r²SCAN predicts that a neutral interstitial H atom (H_i) in TiV5Sb2 (P-4m2) (supercell size: 32 atoms, reference: pure elements) has an energy of formation of -0.53 eV.

MACE-MPA-0 (machine-learned potential) gives Mg2Ir2Si (P4/mbm) an elastic stiffness coefficient c44 of 37.70 GPa and a VRH Poisson's ratio of 0.386.

HSE06 predicts that a neutral As-on-Se antisite defect (As_Se) in a sheet of AsSeCl (supercell of 36 atoms) has a theoretical widest gap in the density of states around EF of 1.661 eV and a theoretical energy gap between occupied and unoccupied states of 0.000 eV.

r2SCAN+rVV10 gives yttrium pentaphosphide (P21/m) an atomic volume of 20.2 Å³/atom.

r2SCAN+SOC predicts that the (10-10) surface plane of Ti6PtGe2 (P-62m) (film thickness 6.2 Å) has a work function Φ of 4.13 eV.

HISS gives the (100) surface of Sr5SSe4 (I4/mmm) (4.4 Å film) a theoretical band gap of 3.50 eV.

MACE-MPA-0 (machine-learned potential) gives TaMn3Ni12 (P4/mmm) a Voigt–Reuss–Hill shear modulus of 99.13 GPa, an aggregate Young's modulus Y (VRH) of 255.4 GPa, an elastic stiffness coefficient c11 of 290.9 GPa, an elastic stiffness coefficient c12 of 153.0 GPa, an elastic stiffness coefficient c13 of 156.5 GPa and an elastic stiffness coefficient c33 of 293.6 GPa.

r2SCAN+SOC gives Ag substituting for Pt (Ag_Pt) in PtAu2Cu4 (I4/mmm) (on 1 of 4 sublattice sites) a D(E) averaged from about 0.4 eV below to about 0.4 eV above EF of 0.311 states/eV per atom.

MEAM (force field) predicts that the (100) surface plane of MnFe3Co (Imm2) (film thickness 3.6 Å) has a specific surface energy of 2.18 J/m^2.

GGA-PBEsol gives the (11-20) surface of Mg2Pb2SnS5 (R3m) (5.9 Å film) an ionisation energy of 4.40 eV.

GGA-PBEsol gives Sn4HfZr3S12 (Pm) a me* of 0.66 m0.

r²SCAN predicts that Zr substituting for Hf (Zr_Hf) in Al4Hf2NbC6 (R-3m) (on 1 of 8 sublattice sites) has a D(E) averaged from about 0.4 eV below to about 0.4 eV above EF of 0.175 states/eV per atom.

HSE06 gives the (010) surface plane of Pb3SnSe4 (C2/m) (film thickness 8.6 Å) an E_vac − E_CBM of 3.36 eV.

Stillinger-Weber (force field) predicts that Cd3HgS3Se (Cm) has a B0 of 60 GPa.

HSE06 predicts that Mg2TeO5 (C2/c) has a theoretical widest gap in the density of states around EF of 4.536 eV and a theoretical energy gap between occupied and unoccupied states of 4.536 eV.

r2SCAN+D3(BJ) gives La5Ag4Cu (P4/mmm) a D(E) averaged from about 0.4 eV below to about 0.4 eV above EF of 0.967 states/eV per atom.

HSE06 gives the (010) surface plane of LiSeAsS (Cm) (film thickness 10.6 Å) a theoretical band gap of 1.45 eV.

LDA gives the (010) surface plane of Pb6Se5Te (C2/m) (film thickness 19.6 Å) an ionisation energy of 4.67 eV.

mBJ predicts that Pb6Se5S (P-62m) has a harmonic average of the effective mass of holes over crystal directions of 0.129 m0.

r²SCAN gives Sc substituting for Zr (Sc_Zr) in zirconium trialuminide (C2/m) (on 1 of 8 sublattice sites) a substitution energy of 0.27 eV.

GGA-PBEsol gives Zr4S2Se5Te (P3m1) a D(E) averaged from about 0.4 eV below to about 0.4 eV above EF of 0.238 states/eV per atom.

LDA predicts that the (100) surface plane of Nb4Au (C2/m) (film thickness 13.4 Å) has a work function Φ of 3.86 eV.

HSE06 predicts that the (10-10) surface plane of Cd2ZnS3 (P63mc) (film thickness 3.5 Å) has an ionisation energy of 6.32 eV.

r2SCAN+D3(BJ) predicts that Cl substituting for F (next to 1 As) in CuAsF5 (C2/c) (1 in 20) (remark: not the ground state) has a theoretical widest gap in the density of states around EF of 2.302 eV and a theoretical energy gap between occupied and unoccupied states of 1.322 eV.

MACE-MPA-0 (machine-learned potential) predicts that the (100) surface plane of SmNi4Sn2 (I4/mcm) (film thickness 7.6 Å) has a specific surface energy of 1.30 J/m^2.

HSE06+D3 predicts that HfS2Br2 (C2/m) has a cell parameter a of 6.694 angstrom, a lattice parameter b of 11.95 angstrom, a c of 7.130 angstrom, a ρ of 5.012 g/cm^3, a mean nearest-neighbor separation of 2.404 angstrom and a cell angle beta (conventional cell) of 110.8 degrees.

HSE06 predicts that a neutral Rh-on-Sn antisite defect (Rh_Sn) in LaRhNiSnSb (P4/nmm) (supercell of 30 atoms) has a D(E) averaged from about 0.4 eV below to about 0.4 eV above EF of 0.531 states/eV per atom.

PET-OMat-S+D3(BJ) (machine-learned potential) gives MgHN (Ama2) a ΔHf of -0.75 eV per atom.

GGA-PBEsol predicts that Co substituting for Mn (Co_Mn) (site 2 of 3) in Mn4CrO8 (C2/m) (on 1 of 8 sublattice sites) (remark: not the ground state) has a D(E) averaged from about 0.4 eV below to about 0.4 eV above EF of 0.394 states/eV per atom, a spin polarization near EF of 0.59 %, a net μ_spin per cell of 31.23 Bohr magnetons and a maximum site-projected spin moment of 3.765 Bohr magnetons.

r²SCAN predicts that Ag substituting for Ni (Ag_Ni) (site 2 of 3) in Ba6Ni5O15 (R32) (on 1 of 5 sublattice sites) has a cell parameter a of 9.998 angstrom, a c of 13.04 angstrom, an average nearest-neighbor distance at the 6-coordinate dopant site of 2.171 angstrom and a per-atom volume change ΔV/V0 of 3.797 %.

r2SCAN+D3(BJ) gives Al2S3 (Cmc21) a ΔHf of -1.32 eV per atom. Measurements on Al2S3 (P61) find a formation enthalpy of -172.9 kcal/mol (298 K, combustion microbomb calorimetry).

r²SCAN gives Fr2AgBiCl6 (Fm-3m) a theoretical widest gap in the density of states around EF of 2.242 eV and a theoretical energy gap between occupied and unoccupied states of 2.242 eV.